Calculated properties

crystal & system & functional & remark & total Bader charge of the atoms that came from the gas (after the step, with any gaseous product gone) [e] \\
\hline
(101)-oriented α-cristobalite SiO2 with 4.9 single surface silanol groups per square nanometer & etch step (*CH2)2(*O)SiF + CH3F(g) → (*CH2)2SiF2 + *OCH3 (CH3F breaking the Si-O back bond; CH2 in place of two of the site's O neighbours), 1.63 nm² cell & r2SCAN+rVV10 & charges from the smooth valence density & -0.27 \\